Calculated properties

monoclinic C6 Nb1 Ta2 Ti3(100) slab (C2/m, no. 12), 14.0 Å film by PW91 => density of states within about 0.2 eV of the Fermi level 0.366 states/eV per atom
Zr2PtNiSn2 (R3m) by PBEsol => lattice constant a 4.393 Å, lattice constant c 21.51 Å
hexagonal Hg (P6/mmm, no. 191), neutral V_Hg defect (14-fold site), 27-atom cell by PBE => mean outward shift of the defect site's first shell of neighbours -0.034 Å, largest shift of a host atom 0.148 Å
rock-salt TiN (Fm-3m), neutral Ti vacancy, 32-atom cell by r2SCAN => density of states within about 0.4 eV of the Fermi level 0.405 states/eV per atom
rock-salt SnTe(001) slab (Fm-3m, no. 225), 12.6 Å film by PBEsol => surface energy 0.22 J/m²
monoclinic Cd1 Hg1 S2 Se2 Zn2 (Pm, no. 6) by revTPSS (remark: doubtful: it includes the strain energy of another functional's geometry) => energy of mixing from CdHgZn2S4 and CdHgZn2Se4 in the Pm structure 6.404 meV/atom
orthorhombic Al1 Ga2 P3 (Imm2, no. 44), S_P defect (next to 1 Al and 3 Ga), 6.67% S by PBEsol => computed widest gap near the Fermi level 1.470 eV, computed gap between filled and empty levels 0.000 eV
4H-Ag (P6_3/mmc, no. 194), Co_Ag defect (site 1 of 2), 1 in 36 by LDA => lattice constant a 2.829 Å, lattice constant c 9.189 Å, mean distance from the doped site to its 12 nearest neighbours 2.781 Å, change in volume per atom -0.986 %